Computed values

According to RPBE on r²SCAN geometries, scandium diffusion via vacancies in ruthenium aluminide (RuAl) (Pm-3m, cubic) (Al sublattice, paired with V_Al, rich limits at the elemental references or the onset of spontaneous vacancy formation, other compounds not considered) (remark: the same calculation in r2SCAN missed its lab check; a structure wasn't relaxed in its final electronic state; an upper bound; the vacancy wasn't relaxed in its final electronic state; diffusion in real samples may be far faster) has an activation energy for diffusion including vacancy formation in the ruthenium-rich limit of 5.16 eV and an activation energy for diffusion including vacancy formation in the aluminum-rich limit of 6.43 eV.

At the r2SCAN level, palladium diffusion via vacancies in Ti2AlC (P6_3/mmc, hexagonal) (substitutional on the Al site, paired with V_Al) (remark: this method missed its lab check; diffusion in real samples may be far faster) shows a diffusion activation energy at the equilibrium vacancy concentration, bulk Al reference of 3.77 eV.

According to RPBE on r²SCAN geometries, Sb migration by the vacancy mechanism in NiSi2 (Fm-3m) (on Si's site, paired with a vacancy of Si, rich limits set by the pure elements or spontaneous vacancies, ignoring other compounds) (remark: the same calculation in r2SCAN missed its lab check; an upper bound; diffusion in real samples may be far faster) has an activation energy for diffusion including vacancy formation in the nickel-rich limit of 0.80 eV and an activation energy for diffusion including vacancy formation in the silicon-rich limit of 1.27 eV.

According to r2SCAN, magnesium diffusion via vacancies in niobium trialuminide (NbAl3) (I4/mmm, tetragonal) (Al sublattice, paired with V_Al, rich limits at the elemental references or the onset of spontaneous vacancy formation, other compounds not considered) (remark: this method missed its lab check; diffusion in real samples may be far faster) has an activation energy for diffusion including vacancy formation in the niobium-rich limit of 3.00 eV and an activation energy for diffusion including vacancy formation in the aluminum-rich limit of 3.64 eV.

At the PBEsol on r²SCAN geometries level, Bi migration by the vacancy mechanism in TiAlN2 (I41/amd) (an ordered alloy, on N's site, paired with a vacancy of N) (remark: the same calculation in r2SCAN missed its lab check; diffusion in real samples may be far faster) shows an activation energy for diffusion including the vacancy formation energy relative to N2 of 6.22 eV.

At the RPBE on r²SCAN geometries level, Os migration by the vacancy mechanism in Ta (Im-3m) (on Ta's site, paired with a vacancy of Ta) (remark: the same calculation in r2SCAN missed its lab check on differences between solutes) shows an activation energy of diffusion with equilibrium vacancies of 4.75 eV and an activation energy of diffusion at a fixed vacancy concentration of 1.80 eV.

At the RPBE on r²SCAN geometries level, tungsten diffusion via vacancies in tantalum nitride (TaN) (P-62m, hexagonal) (Ta sublattice, paired with V_Ta, rich limits at the elemental references or the onset of spontaneous vacancy formation, other compounds not considered) (remark: the same calculation in r2SCAN missed its lab check; may not be converged with the cell's size; a lower path may be missing; diffusion in real samples may be far faster) shows an activation energy for diffusion including vacancy formation in the tantalum-rich limit of 5.96 eV and an activation energy for diffusion including vacancy formation in the nitrogen-rich limit of 3.99 eV.

According to PBEsol on r²SCAN geometries, platinum diffusion via vacancies in titanium diboride (TiB2) (P6/mmm, hexagonal) (Ti sublattice, paired with V_Ti, rich limits at the elemental references or the onset of spontaneous vacancy formation, other compounds not considered) (remark: the same calculation in r2SCAN missed its lab check; may not be converged with the cell's size; diffusion in real samples may be far faster) has an activation energy for diffusion including vacancy formation in the titanium-rich limit of 10.36 eV and an activation energy for diffusion including vacancy formation in the boron-rich limit of 6.97 eV.

At the optB86b-vdW on r²SCAN geometries level, Sb migration by the vacancy mechanism in HfC (Fm-3m) (on C's site, paired with a vacancy of C, rich limits set by the pure elements or spontaneous vacancies, ignoring other compounds) (remark: the same calculation in r2SCAN missed its lab check; diffusion in real samples may be far faster) shows an activation energy for diffusion including vacancy formation in the hafnium-rich limit of 3.72 eV and an activation energy for diffusion including vacancy formation in the carbon-rich limit of 5.14 eV.

At the r2SCAN level, beryllium diffusion via vacancies in cobalt disilicide (CoSi2) (Fm-3m, cubic) (Si sublattice, paired with V_Si, rich limits at the elemental references or the onset of spontaneous vacancy formation, other compounds not considered) (remark: this method missed its lab check; an upper bound; diffusion in real samples may be far faster) shows an activation energy for diffusion including vacancy formation in the cobalt-rich limit of 3.38 eV and an activation energy for diffusion including vacancy formation in the silicon-rich limit of 3.99 eV.

According to PBEsol on r²SCAN geometries, zinc diffusion via vacancies in tungsten (W) (Pm-3n, cubic) (substitutional on the W site, paired with V_W) (remark: the same calculation in r2SCAN missed its lab check on differences between solutes) has an activation energy of diffusion with equilibrium vacancies of 6.46 eV and an activation energy of diffusion at a fixed vacancy concentration of 2.71 eV.

According to PBEsol on r²SCAN geometries, calcium diffusion via vacancies in trinickel silicide (Ni3Si) (Pm-3m, cubic) (Ni sublattice, paired with V_Ni, rich limits at the elemental references or the onset of spontaneous vacancy formation, other compounds not considered) (remark: the same calculation in r2SCAN missed its lab check; diffusion in real samples may be far faster) has an activation energy for diffusion including vacancy formation in the nickel-rich limit of 2.36 eV and an activation energy for diffusion including vacancy formation in the silicon-rich limit of 1.66 eV.

According to optB86b-vdW on r²SCAN geometries, potassium diffusion via vacancies in tungsten carbide (WC) (P-6m2, hexagonal) (W sublattice, paired with V_W, rich limits at the elemental references or the onset of spontaneous vacancy formation, other compounds not considered) (remark: the same calculation in r2SCAN missed its lab check; may not be converged with the cell's size; diffusion in real samples may be far faster) has an activation energy for diffusion including vacancy formation in the tungsten-rich limit of 8.51 eV and an activation energy for diffusion including vacancy formation in the carbon-rich limit of 8.02 eV.

According to optB86b-vdW on r²SCAN geometries, beryllium diffusion via vacancies in hafnium nitride (HfN) (Fm-3m, cubic) (Hf sublattice, paired with V_Hf, rich limits at the elemental references or the onset of spontaneous vacancy formation, other compounds not considered) (remark: the same calculation in r2SCAN missed its lab check; diffusion in real samples may be far faster) has an activation energy for diffusion including vacancy formation in the hafnium-rich limit of 4.84 eV and an activation energy for diffusion including vacancy formation in the nitrogen-rich limit of 3.18 eV.

According to RPBE on r²SCAN geometries, zinc diffusion via vacancies in molybdenum mononitride (MoN) (Pnma, orthorhombic) (substituting for Mo, with an Mo vacancy partner, cell setting b < c < a, rich conditions bounded by the elemental phases or by spontaneous vacancy formation, other compounds neglected) (remark: the same calculation in r2SCAN missed its lab check; the perfect host can distort, which makes this less sure; a structure wasn't relaxed in its final electronic state; diffusion in real samples may be far faster) has an activation energy for diffusion including vacancy formation in the molybdenum-rich limit of 3.12 eV and an activation energy for diffusion including vacancy formation in the nitrogen-rich limit of 2.68 eV.

According to RPBE on r²SCAN geometries, Ni migration by the vacancy mechanism in IrSi (Pnma) (on Si's site, paired with a vacancy of Si, axes b < a < c, rich limits set by the pure elements or spontaneous vacancies, ignoring other compounds) (remark: the same calculation in r2SCAN missed its lab check; an upper bound; diffusion in real samples may be far faster) has an activation energy for diffusion including vacancy formation in the iridium-rich limit of 2.16 eV and an activation energy for diffusion including vacancy formation in the silicon-rich limit of 3.49 eV.